Computed values

formula; space group; system; theory; remark; result
BaCoO3; Cmcm; (100) surface, 8.5 Å film; GGA-PBEsol; -; work function 4.6 eV
monoclinic Pb4Se2SnTe3 (010) surface; Cm; 8.9 Å film; r2SCAN+rVV10; doubtful: it includes the strain energy of another functional's geometry; surface energy 0.4 J/m²
EuI2; P21/c; (010) surface, 8.1 Å film; GGA-PBEsol; -; "mean distance to the nearest neighbour 3.094 Å; distance between the film's outermost nuclei 6.517 Å; shortest distance between two atoms 3.041 Å"
cubic IrMoTaTi (110) surface; F-43m; 8.9 Å film; r2SCAN meta-GGA; -; "mean distance to the nearest neighbour 2.651 Å; distance between the film's outermost nuclei 6.658 Å; shortest distance between two atoms 2.587 Å"
rhombohedral Mn3N2 (manganese(II) nitride); R-3c; (0001) slab, 6.8 Å film; r2SCAN meta-GGA; -; surface energy 1.3 J/m²
monoclinic C7Nb10 (010) surface; C2/m; 15.5 Å film; GAM; -; calculated band gap 0.0 eV
tetragonal Ge2O8TaY; I-4m2; neutral Ge vacancy (site 2 of 2), 36-atom cell; DFT-LDA; -; "net spin moment of the cell 4 μB; largest spin moment on one atom 0.441 μB"
tetragonal Ge2LaMgRu2; P4mm; neutral Ge-on-Mg antisite, 24-atom cell, from the pure elements; MS1; doubtful: it includes the strain energy of another functional's geometry; formation energy 0.8 eV
rhombohedral CHf6N5; R-3; P at the N position (site 1 of 3), 1 in 20; r2SCAN meta-GGA; -; "lattice constant a 5.512 Å; lattice constant c 16.45 Å; mean distance from the doped site to its 6 nearest neighbours 2.444 Å; change in volume per atom 2.222 %"
tetragonal Ge2NiPd2Ru; P42/nmc; -; HSE06 hybrid DFT; -; density of states within about 0.4 eV of the Fermi level 0.444 states/eV per atom
orthorhombic AsCaPSrZn; Cmc21; -; r2SCAN meta-GGA; -; "lattice constant a 4.224 Å; lattice constant b 16.56 Å; lattice constant c 6.873 Å"
rhombohedral C2CuNZr4; R-3m; neutral Cu-on-N antisite, 32-atom cell, from the pure elements; r2SCAN meta-GGA; -; formation energy 5.6 eV